First-principles data

Cu2Ga3 (P-3m1)
functional: HSE06 hybrid DFT
lowest ω_opt(Γ) (< 0 if imaginary): 83.54 cm⁻¹

ordered Cs0.5Na0.5I (P4/nmm)
functional: r2SCAN+D4
lowest ω_opt(Γ) (< 0 if imaginary): 17.93 cm⁻¹
mean electronic dielectric constant ε∞: 2.780
isotropically averaged refractive index n(λ → ∞): 1.667
Δn (ne − no): -0.008

ordered BeZnSe1.5S0.5 (Cm)
functional: DFT (PBEsol)
lowest ω_opt(Γ) (< 0 if imaginary): 62.67 cm⁻¹
mean electronic dielectric constant ε∞: 6.487
isotropically averaged refractive index n(λ → ∞): 2.547

Gd3RbNa2S6 (C2/m)
functional: HSE06 hybrid DFT
lowest ω_opt(Γ) (< 0 if imaginary): 73.89 cm⁻¹

Ta6C5 (C2/m), ε_biax = +1% in the (001) plane
functional: SevenNet-l3i5 (machine-learned potential)
lowest ω_opt(Γ) (< 0 if imaginary): 87.24 cm⁻¹

Zn3SeTe2 (I-4m2)
functional: DFT (PBEsol)
lowest ω_opt(Γ) (< 0 if imaginary): 53.12 cm⁻¹

TaPdGeSi (Pmn21)
functional: PET-MAD-S 1.6 (machine-learned potential)
lowest ω_opt(Γ) (< 0 if imaginary): 84.52 cm⁻¹

Pd3TeSe5 (P3m1)
functional: r2SCAN+D3(BJ)
lowest ω_opt(Γ) (< 0 if imaginary): 33.28 cm⁻¹

ZrWGeSi3 (P4mm)
functional: PET-OMAD-S (machine-learned potential)
lowest ω_opt(Γ) (< 0 if imaginary): 135.6 cm⁻¹

Ti2SiO (R3m)
functional: HSE06 hybrid DFT
lowest ω_opt(Γ) (< 0 if imaginary): 153.3 cm⁻¹

ScCuRhSi2 (I-4m2)
functional: DFT (PBEsol)
lowest ω_opt(Γ) (< 0 if imaginary): 134.5 cm⁻¹

ZnZrNi2 (P4/mmm)
functional: DFT-LDA
lowest ω_opt(Γ) (< 0 if imaginary): 134.1 cm⁻¹

YCd2PO6 (R-3)
functional: r2SCAN meta-GGA
lowest ω_opt(Γ) (< 0 if imaginary): 71.20 cm⁻¹
mean electronic dielectric constant ε∞: 4.302
isotropically averaged refractive index n(λ → ∞): 2.074
Δn (ne − no): -0.057

L21 Co2FeAl, -2.4% strain applied along the [001] axis
functional: DFT (PBEsol)
lowest ω_opt(Γ) (< 0 if imaginary): 249.1 cm⁻¹

Ag2ZnSiTe4 (I-42m)
functional: DFT (PBEsol)
lowest ω_opt(Γ) (< 0 if imaginary): 35.19 cm⁻¹

Al2B2P3As (P3m1), under +1.5% shear between [0001] and [11-20]
functional: PET-OMat-S (machine-learned potential)
lowest ω_opt(Γ) (< 0 if imaginary): 67.33 cm⁻¹

NaZr2BiTe2 (R-3m), at a pressure of 1.5 GPa
functional: r2SCAN meta-GGA
lowest ω_opt(Γ) (< 0 if imaginary): 74.64 cm⁻¹

SrZn5 (P6/mmm)
functional: DFT (PBEsol)
lowest ω_opt(Γ) (< 0 if imaginary): 92.66 cm⁻¹

Ni2Ge (P63/mmc), ε_biax = +1% in the (11-20) plane
functional: r2SCAN meta-GGA
lowest ω_opt(Γ) (< 0 if imaginary): 95.55 cm⁻¹

Ni3Pb (Pm-3m)
functional: EAM (force field)
lowest ω_opt(Γ) (< 0 if imaginary): 26.29 cm⁻¹

Ca4GeSe5 (I4)
functional: PET-OMAD-S (machine-learned potential)
lowest ω_opt(Γ) (< 0 if imaginary): 72.72 cm⁻¹
Tr(κL)/3 at 300 K: 3.177 W/m-K
κL (⊥ c, 300 K): 3.058 W/m-K
c-axis lattice thermal conductivity at 300 K: 3.415 W/m-K
direction-averaged lattice contribution to the thermal conductivity at 300 K with every element isotopically pure: 3.232 W/m-K

BaCu3O4 (Cmmm), +1% biaxial strain in the (010) plane
functional: DFT (PBEsol)
lowest ω_opt(Γ) (< 0 if imaginary): 99.67 cm⁻¹

MgVPO2F8 (Cm)
functional: HSE06+D3(BJ)
lowest ω_opt(Γ) (< 0 if imaginary): 47.42 cm⁻¹

ScZrW4 (F-43m), ε_biax = -0.75% in the (111) plane
functional: r2SCAN meta-GGA
lowest ω_opt(Γ) (< 0 if imaginary): 135.2 cm⁻¹